Simulation summary

Task: estimate the HSE06 result for the (110) surface plane of AlAuTi (F-43m, No. 216) (10.7 Å thick film) (remark: doubtful: it includes the strain energy of another functional's geometry).
Answer: surface energy γ 1.98 J/m^2

Task: estimate the HSE06 result for lead replacing tin (Pb_Sn) in SnCu2MgTe4 (I-42m, No. 121) (1-in-4 replacement).
Answer: calculated maximum bandgap in the neighbourhood of the Fermi energy 0.388 eV and calculated energy gap between occupied and unoccupied states 0.359 eV

Q: What does TASK give for Ga4Al2PSb3As2 (P1)?
A: The calculated E_g is 0.94 eV.

Q: What does PBEsol+DMFT give for the (100) surface plane of Mo8WTa2 (C2/m, No. 12) (15.5 Å thick film)?
A: The largest persistent d-electron local moment in the paramagnet is 0.149 μB, the largest unscreened (instantaneous) d-shell local moment is 1.798 μB and the quasiparticle mass enhancement is 1.077.

Task: estimate the r²SCAN+SOC result for the (100) surface plane of AgSbS2 (Pnma, No. 62) (12.4 Å thick film) (remark: doubtful: it includes the strain energy of another functional's geometry).
Answer: surface energy γ 0.38 J/m^2

Q: What does PBEsol+D3(BJ) give for the (100) surface plane of Pb2AgClBr4 (C2/m, No. 12) (17.8 Å thick film) (remark: doubtful: it includes the strain energy of another functional's geometry)?
A: The surface energy γ is 0.65 J/m^2.

Task: estimate the HSE06 result for CuFeBa4O4F4 (Cmmm, No. 65) (remark: doubtful).
Answer: largest local magnetic moment (spin contribution) 3.441 μB

Task: estimate the r2SCAN result for a neutral hafnium-on-niobium antisite (Hf_Nb) in NbHf2TiC4 (P2/m, No. 10) (32-site supercell, all Δμ = 0 relative to the elemental phases).
Answer: ΔE_f -0.63 eV

Task: estimate the PBEsol result for CdPd3 (P6_3/mmc, No. 194).
Answer: formation energy per atom -0.24 eV/atom

Task: estimate the r2SCAN result for Hf2RuGe2 (P4/mbm).
Answer: unit-cell parameter a 6.419 Å and c 4.129 Å

Task: estimate the HSE06 result for indium replacing iron (In_Fe) in cubic FeBaO3 (1-in-8 replacement).
Answer: substitution energy 0.42 eV

Q: What does PBEsol give for selenium replacing chlorine (Se_Cl) in K4HClBr2 (P2/m, No. 10) (1-in-4 replacement)?
A: The substitution energy is 3.41 eV.